Within HISS, tetragonal Pd8B3C (#89) is found to have a theoretical electronic band gap of 0.00 eV. Within MGGAC, cubic In4CaSrO8 (#216) (remark: doubtful) is found to have an orientationally averaged effective hole mass (harmonic average) of 2.088 m₀. Within PBEsol, cubic Cu3LaB (#221) is found to have an average DOS within approximately ±0.2 eV of the Fermi level of 0.562 states/eV per atom, a shear modulus (VRH average) of 33.10 GPa, a Young's modulus (Voigt–Reuss–Hill average) of 90.78 GPa, a second-order elastic constant C11 of 214.1 GPa, a second-order elastic constant C12 of 69.43 GPa and a second-order elastic constant C44 of 18.41 GPa. monoclinic HgCu2GeS2Se2 (#5) was studied in HSE06, where its theoretical electronic band gap equals 0.83 eV. Within MACE-MPA-0 (machine-learned potential), orthorhombic NbV5C2N4 (#38) is found to have a ΔH_f of -0.54 eV atom⁻¹. Within GAM, orthorhombic AuPd2Zr (#69) is found to have an average DOS within approximately ±0.4 eV of the Fermi level of 0.391 states/eV per atom. Within MACE-MPA-0 (machine-learned potential), tetragonal InBa5 (#123) (remark: without LO-TO splitting) is found to have a highest optical phonon frequency at Γ of 85 1/cm. tetragonal Sr2CsSbO (#123) was studied in PBEsol, where its ΔH_f equals -1.36 eV atom⁻¹. Within N12, cubic Ga2Ir (#225) (remark: without LO-TO splitting) is found to have a highest optical phonon frequency at Γ of 202 1/cm. fcc iridium (#225) (+0.8% isotropic strain within the (111) plane) was studied in PBEsol, where its electron-phonon resistivity at 300 K equals 4.6 μΩ·cm. Experimentally, unstrained Ir (Fm-3m) has a resistivity of 4.93 μΩ cm (near 273 K (temperature printed as 237 K)). Within r2SCAN, Ba2TiPdO6 (Fm-3m) (remark: doubtful) is found to have an effective mass of electrons of 0.36 m₀. Within TASK, tetragonal ordered Sc0.5In0.5N (#141) (P = 2.5 GPa) is found to have a theoretical electronic band gap of 2.37 eV. cubic strontium difluoride (initially fluorite-type) was studied in PBEsol, where its ΔH_f equals -3.96 eV atom⁻¹. Experimentally, it has a formation enthalpy of -1216.3 kJ/mol (298 K). hexagonal CuSrGe (#194) (-0.8% isotropic strain within the (11-20) plane) was studied in r2SCAN, where its average volume per atom equals 23.2 A^3/atom. Within LAK, hexagonal YRbO2 (#194) is found to have a theoretical electronic band gap of 4.40 eV. Within r2SCAN+SOC, tetragonal InAg5 (#123) is found to have an average volume per atom of 18.2 A^3/atom. orthorhombic distrontium copper trioxide (Sr2CuO3) (#71) (+2% isotropic strain within the (010) plane) was studied in optB88-vdW, where its average DOS within approximately ±0.2 eV of the Fermi level equals 0.127 states/eV per atom. orthorhombic AlGa3NP3 (#25) was studied in PBEsol, where its polycrystalline longitudinal sound velocity equals 6.564 km/s, its transverse sound velocity v_t of the polycrystalline aggregate equals 3.704 km/s and its Θ_D (elastic) equals 470.7 K. rhombohedral ordered CdS0.4Se0.6 (#160) was studied in TM, where its ΔH_f equals -0.55 eV atom⁻¹. Within HSE06, Ba10CaLa (I4/mmm) (+1% biaxial strain in the (100) plane) is found to have an average volume per atom of 63.3 A^3/atom. Within PBEsol, orthorhombic GaMoNbSc (#35) (remark: doubtful: it relaxed to a cell whose proportions differ from the given one's by over 8%) is found to have an average DOS within approximately ±0.4 eV of the Fermi level of 0.708 states/eV per atom and an ω_max(Γ) of the simulation cell of 270.4 1/cm. Within HSE06, cubic beryllium peroxide (BeO2) (#205) (remark: doubtful) is found to have an orientationally averaged effective hole mass (harmonic average) of 1.016 m₀. Within HISS, Sc4MoAl3 (I4/mmm) is found to have a theoretical electronic band gap of 0.00 eV. Within PBEsol, trigonal CdLiKTe2 (#156) is found to have a ΔH_f of -0.81 eV atom⁻¹. Al2AsSb (P-4m2) was studied in PET-OMAD-S (machine-learned potential), where its average volume per atom equals 25.9 A^3/atom. RhPtCu2Te8 (C2/m) was studied in PBEsol+DMFT, where its theoretical electronic band gap equals 0.00 eV. rhombohedral magnesium germanium nitride (MgGeN2) (#160) was studied in PBEsol, where its ΔH_f equals -0.45 eV atom⁻¹. Within HSE06, tetragonal AgNi2Cr (#123) (P = 2.5 GPa) (remark: without LO-TO splitting) is found to have a highest optical phonon frequency at Γ of 301 1/cm. Within PET-OMat-S (machine-learned potential), monoclinic Cu2ZnAu3Ni6 (#12) is found to have a shear modulus (VRH average) of 55.19 GPa, a Young's modulus (Voigt–Reuss–Hill average) of 149.2 GPa, an ω_max(Γ) of the simulation cell of 238.4 1/cm, a mixing energy relative to Ni2AuZn and Ni2AuCu in the P4/mmm structure of 4.213 meV atom⁻¹, a Voigt-Reuss-Hill Poisson ratio ν_VRH of 0.351 and a polycrystalline longitudinal sound velocity of 4.453 km/s. monoclinic Hg4Se2STe (#6) was studied in PBEsol, where its shear modulus (VRH average) equals 13.26 GPa, its Young's modulus (Voigt–Reuss–Hill average) equals 36.50 GPa, its Voigt-Reuss-Hill Poisson ratio ν_VRH equals 0.377, its polycrystalline longitudinal sound velocity equals 2.904 km/s, its transverse sound velocity v_t of the polycrystalline aggregate equals 1.292 km/s and its Θ_D (elastic) equals 140.8 K. tetragonal ordered CdS0.2Se0.8 (#119) was studied in Stillinger-Weber (force field), where its shear modulus (VRH average) equals 33.00 GPa, its Young's modulus (Voigt–Reuss–Hill average) equals 82.48 GPa, its second-order elastic constant C11 equals 101.5 GPa, its second-order elastic constant C12 equals 26.37 GPa, its second-order elastic constant C13 equals 36.93 GPa and its second-order elastic constant C33 equals 91.12 GPa. hexagonal Zr5CN4 (#187) was studied in PBEsol, where its B_0 equals 230 GPa.